Simulation summary

When Ag₂ZnSnTe₂S₂ (No. 42) is calculated with r²SCAN+rVV10, the mean on site force constant (Ag) is 52 N/m, the mean on site force constant (Zn) is 82 N/m, the mean on site force constant (Sn) is 164 N/m, the mean on site force constant (Te) is 111 N/m and the mean on site force constant (S) is 119 N/m. We ran DFT-r2SCAN on chromium monogermanide (No. 198) and found that its mean on site force constant (Cr) is 126 N/m and its mean on site force constant (Ge) is 121 N/m. When lanthanum dioxymonocyanamide (No. 164) is calculated with DFT-r2SCAN, the mean on site force constant (La) is 201 N/m, the mean on site force constant (C) is 847 N/m, the mean on site force constant (O) is 134 N/m and the mean on site force constant (N) is 470 N/m. We ran DFT-r2SCAN on Ba₄La₂RuSbO₁₂ (No. 12) and found that its mean on site force constant (Ba) is 80 N/m, its mean on site force constant (La) is 228 N/m, its mean on site force constant (Ru) is 523 N/m, its mean on site force constant (Sb) is 566 N/m and its mean on site force constant (O) is 153 N/m. We ran DFT-r2SCAN on CsCl-type CoSi (Pm-3m) and found that its mean on site force constant (Co) is 174 N/m and its mean on site force constant (Si) is 166 N/m. When Sr₂GaNbO₆ (No. 12) is calculated with DFT-r2SCAN, the mean on site force constant (Sr) is 102 N/m, the mean on site force constant (Ga) is 263 N/m, the mean on site force constant (Nb) is 501 N/m and the mean on site force constant (O) is 193 N/m. We ran DFT-r2SCAN on CuPtF₆ (No. 2) and found that its mean on site force constant (Cu) is 205 N/m, its mean on site force constant (Pt) is 802 N/m and its mean on site force constant (F) is 158 N/m. When Ag₂ZnSnTe₄ (No. 82) is calculated with r²SCAN+rVV10, the mean on site force constant (Ag) is 52 N/m, the mean on site force constant (Zn) is 83 N/m, the mean on site force constant (Sn) is 145 N/m and the mean on site force constant (Te) is 111 N/m. When calcium orthostannate (No. 55) is calculated with DFT-r2SCAN, the mean on site force constant (Ca) is 154 N/m, the mean on site force constant (Sn) is 397 N/m and the mean on site force constant (O) is 174 N/m. When aluminum hydride (No. 167) is calculated with DFT-r2SCAN, the mean on site force constant (Al) is 229 N/m and the mean on site force constant (H) is 93 N/m. We ran DFT-r2SCAN on LiLa(CN2)2 (P21/m) and found that its mean on site force constant (Li) is 62 N/m, its mean on site force constant (La) is 167 N/m, its mean on site force constant (C) is 866 N/m and its mean on site force constant (N) is 486 N/m. When MgGaO(BO3) (Pnma) is calculated with DFT-r2SCAN, the mean on site force constant (Mg) is 183 N/m, the mean on site force constant (Ga) is 274 N/m, the mean on site force constant (B) is 637 N/m and the mean on site force constant (O) is 322 N/m. We ran DFT-r2SCAN on terbium indate (No. 185) and found that its mean on site force constant (Tb) is 218 N/m, its mean on site force constant (In) is 296 N/m and its mean on site force constant (O) is 178 N/m. We ran r²SCAN+rVV10 on AsI3 (R-3) and found that its mean on site force constant (As) is 92 N/m and its mean on site force constant (I) is 54 N/m. When Ba₃Te₂O₉ (No. 194) is calculated with DFT-r2SCAN, the mean on site force constant (Ba) is 85 N/m, the mean on site force constant (Te) is 748 N/m and the mean on site force constant (O) is 201 N/m. When K₂MnS₂ (No. 72) is calculated with r²SCAN+rVV10, the mean on site force constant (K) is 35 N/m, the mean on site force constant (Mn) is 123 N/m and the mean on site force constant (S) is 91 N/m. We ran DFT-r2SCAN on zirconium tetrafluoride (No. 14) and found that its mean on site force constant (Zr) is 423 N/m and its mean on site force constant (F) is 137 N/m. We ran DFT-r2SCAN on Sr₅Cr₂N₆ (No. 15) and found that its mean on site force constant (Sr) is 105 N/m, its mean on site force constant (Cr) is 457 N/m and its mean on site force constant (N) is 170 N/m. When Cs₄Mn₂PdF₁₂ (No. 141) is calculated with r²SCAN+U, the mean on site force constant (Cs) is 38 N/m, the mean on site force constant (Mn) is 430 N/m, the mean on site force constant (Pd) is 330 N/m and the mean on site force constant (F) is 108 N/m. When InSn2Se4 (I-42d) is calculated with r²SCAN+rVV10, the mean on site force constant (In) is 111 N/m, the mean on site force constant (Sn) is 72 N/m and the mean on site force constant (Se) is 73 N/m. We ran r²SCAN+U on NiScGaO₄ (No. 74) and found that its mean on site force constant (Ni) is 195 N/m, its mean on site force constant (Sc) is 278 N/m, its mean on site force constant (Ga) is 315 N/m and its mean on site force constant (O) is 218 N/m. We ran r²SCAN+rVV10 on K₃Tl₅Br₈ (No. 166) and found that its mean on site force constant (K) is 32 N/m, its mean on site force constant (Tl) is 25 N/m and its mean on site force constant (Br) is 28 N/m. We ran DFT-r2SCAN on Sc4Ti3O12 (P1) and found that its mean on site force constant (Sc) is 245 N/m, its mean on site force constant (Ti) is 320 N/m and its mean on site force constant (O) is 212 N/m. When Fe2P-type dimanganese phosphide is calculated with DFT-r2SCAN, the mean on site force constant (Mn) is 155 N/m and the mean on site force constant (P) is 182 N/m. When AgCd2InS4 (Cm) is calculated with r²SCAN+rVV10, the mean on site force constant (Ag) is 51 N/m, the mean on site force constant (Cd) is 100 N/m, the mean on site force constant (In) is 151 N/m and the mean on site force constant (S) is 128 N/m. When CsGa₃(SeO₃)₂F₆ (No. 186) is calculated with DFT-r2SCAN, the mean on site force constant (Cs) is 25 N/m, the mean on site force constant (Ga) is 324 N/m, the mean on site force constant (Se) is 580 N/m, the mean on site force constant (O) is 260 N/m and the mean on site force constant (F) is 129 N/m. We ran DFT-r2SCAN on dicobalt carbide (No. 58) and found that its mean on site force constant (Co) is 223 N/m and its mean on site force constant (C) is 259 N/m. We ran DFT-r2SCAN on Ba₂GaTaO₆ (No. 225) and found that its mean on site force constant (Ba) is 138 N/m, its mean on site force constant (Ga) is 200 N/m, its mean on site force constant (Ta) is 482 N/m and its mean on site force constant (O) is 180 N/m. We ran DFT-r2SCAN on TaSn₂ (No. 70) and found that its mean on site force constant (Ta) is 210 N/m and its mean on site force constant (Sn) is 98 N/m. We ran DFT-r2SCAN on mercury tungstate (No. 15) and found that its mean on site force constant (Hg) is 189 N/m, its mean on site force constant (W) is 812 N/m and its mean on site force constant (O) is 263 N/m. We ran DFT-r2SCAN on BaRh₂O₆ (No. 162) and found that its mean on site force constant (Ba) is 63 N/m, its mean on site force constant (Rh) is 565 N/m and its mean on site force constant (O) is 194 N/m. When BaRh(BO₃)₂ (No. 148) is calculated with DFT-r2SCAN, the mean on site force constant (Ba) is 85 N/m, the mean on site force constant (Rh) is 574 N/m, the mean on site force constant (B) is 554 N/m and the mean on site force constant (O) is 314 N/m.